{"formula": "ZnCdCaS₃", "sg": "Cm", "xc": "GGA-PBEsol", "me* [m0]": 0.23}
{"formula": "Al₄PbSb₄S", "sg": "R3m", "xc": "GGA-PBEsol", "me* [m0]": 0.45}
{"formula": "CdCu₂SiS₄", "sg": "Pc", "xc": "GGA-PBEsol", "me* [m0]": 0.18}
{"formula": "LaRa₂SbO₆", "sg": "R-3", "xc": "GGA-PBEsol", "me* [m0]": 0.36}
{"formula": "AuRbO₂", "sg": "C2/m", "xc": "TASK", "me* [m0]": 1.25}
{"formula": "SrGe₂I₆", "sg": "C2/m", "xc": "r2SCAN+rVV10", "me* [m0]": 0.47}
{"formula": "MgCa₃AsSe₂Cl", "sg": "Immm", "xc": "GGA-PBEsol", "me* [m0]": 0.23}
{"formula": "Mg₇S₂Se₂Te₃", "sg": "C2/m", "xc": "GGA-PBEsol", "remark": "doubtful", "me* [m0]": 0.26}